First-principles data

* ordered Mg$_{0.25}$Hg$_{0.25}$Zn$_{0.5}$Te (space group Aem2): DFT (PBEsol) CBM effective mass 0.07 m_e
* BiSbOS$_2$ (space group P4/nmm): BEEF-vdW CBM effective mass 0.13 m_e